DFT results

- chalcopyrite copper gallium telluride, gap: HSE06, wavelength: 600, pitch: 270, height: 300: r2SCAN with the gap of HSE06, with independent particles index of refraction of the film at 600 nm 4.07, extinction coefficient k of the film at 600 nm 0.38